First-principles data

| Crystal | Symmetry | System | Method | Remark | Result |
|---|---|---|---|---|---|
| monoclinic Ti<sub>5</sub>Ru<sub>8</sub>Al<sub>3</sub> | P2/m | neutral ruthenium vacancy defect (next to 6 Ru and 8 Ti), 32-atom simulation cell | r²SCAN-L | - | DOS within ~0.4 eV of E<sub>F</sub> 0.504 states/eV per atom |
| Ta2W4CN5 | P3m1 | neutral C vacancy, 48-atom cell | GGA-PBEsol | - | DOS within ~0.4 eV of E<sub>F</sub> 0.332 states/eV per atom |
| cubic La<sub>4</sub>Rh<sub>3</sub> | I-43d | neutral rhodium vacancy defect, 28-atom simulation cell | vdW-DF3-opt2 | doubtful: the average over energy may be far from the value at the Fermi level itself, and can even change the other way | DOS within ~0.4 eV of E<sub>F</sub> 0.654 states/eV per atom |
| tetragonal Y<sub>3</sub>Au<sub>2</sub>Al | P4/mmm | neutral aluminum vacancy defect, 24-atom simulation cell | r²SCAN+SOC | - | DOS within ~0.4 eV of E<sub>F</sub> 0.627 states/eV per atom |
| hexagonal Sc<sub>2</sub>AsTe(11-20) slab | P6<sub>3</sub>/mmc | 3.9 Å thick film | HSE | - | DOS within ~0.4 eV of E<sub>F</sub> 0.490 states/eV per atom |
| triclinic SrLaGa<sub>2</sub> | P-1 | substitutional germanium impurity at the gallium site (8-fold site), 1 out of 16 | AM05 | - | DOS within ~0.4 eV of E<sub>F</sub> 0.834 states/eV per atom |
| monoclinic Ir<sub>2</sub>Ga | P2/m | substitutional cobalt impurity at the iridium site (next to 6 Ga and 7 Ir), 1 out of 16 | GGA-PBEsol | - | DOS within ~0.4 eV of E<sub>F</sub> 0.617 states/eV per atom |
| orthorhombic Si<sub>5</sub>C<sub>7</sub> | Pmm2 | substitutional bismuth impurity at the silicon site (site 4 of 5), 1 out of 20 | HSE | - | DOS within ~0.4 eV of E<sub>F</sub> 0.117 states/eV per atom |
| Co2NiAl | P4/mmm | Ga substituting for Al, 1 in 8 | r²SCAN | - | DOS within ~0.4 eV of E<sub>F</sub> 0.710 states/eV per atom; spin polarization near E<sub>F</sub> -60.55 %; cell spin magnetic moment 25.18 μB; maximum local spin moment 1.700 μB |
| monoclinic ordered CaIrGa<sub>0.5</sub>Al<sub>0.5</sub> | C2/c | substitutional ruthenium impurity at the iridium site, 1 out of 8 | HSEsol | - | DOS within ~0.4 eV of E<sub>F</sub> 0.350 states/eV per atom |
| Sr3AuSn3 | P-1 | neutral Au-on-Sn antisite (next to 2 Sn), 28-atom cell | r²SCAN-L | - | DOS within ~0.4 eV of E<sub>F</sub> 0.410 states/eV per atom |
| FeCo3 | P4/nmm | neutral Fe vacancy, 32-atom cell | r²SCAN+rVV10 | - | DOS within ~0.4 eV of E<sub>F</sub> 0.754 states/eV per atom; spin polarization near E<sub>F</sub> -66.29 %; cell spin magnetic moment 65.64 μB; maximum local spin moment 3.011 μB |
| rhombohedral Sc<sub>3</sub>S<sub>2</sub> | R-3m | neutral sulfur vacancy defect, 35-atom simulation cell | r²SCAN | - | DOS within ~0.4 eV of E<sub>F</sub> 0.778 states/eV per atom |
| tetragonal ScTiNi<sub>4</sub>Al<sub>2</sub> | P4/mmm | - | DFT-LDA | - | DOS within ~0.4 eV of E<sub>F</sub> 0.685 states/eV per atom |
| cubic Ta<sub>3</sub>Fe | Pm-3n | - | GGA-PBEsol | - | DOS within ~0.4 eV of E<sub>F</sub> 0.743 states/eV per atom |
| C15 PuPt<sub>2</sub> | - | neutral plutonium vacancy defect, 24-atom simulation cell | HSE | - | DOS within ~0.4 eV of E<sub>F</sub> 0.865 states/eV per atom; spin polarization near E<sub>F</sub> 43.39 %; cell spin magnetic moment 37.75 μB; maximum local spin moment 5.149 μB |